Computed values

LDA gives Cd4Zn2S3Se3 in P3m1 a volume of 24.0 Å³ per atom. r²SCAN gives Cs2AuAlH6 in Cm, No. 8 a hole mass (harmonic mean over directions) of 1.445 m_e, a shear modulus (Hill average) of 4.29 GPa, a Young's modulus (Hill average) of 11.23 GPa, a Poisson's ratio (Hill average) of 0.308 and a longitudinal speed of sound in a polycrystal of 1.985 km/s.